compound & symmetry & case & theory & average volume per atom [Å3/atom] \\
\hline
TaTiO$_{4}$ & P2$_{1}$2$_{1}$2 & - & SevenNet-0 (machine-learned potential) & 11 \\
ordered Sn$_{2}$Se$_{2.5}$S$_{0.5}$ & C2/m & - & r²SCAN & 28 \\
CdGeTeO$_{6}$ & P312 & - & PBEsol & 12 \\
Ir$_{5}$WTi$_{3}$Ta$_{3}$ & Cmm2 & P = 5 GPa & HSE06 & 15 \\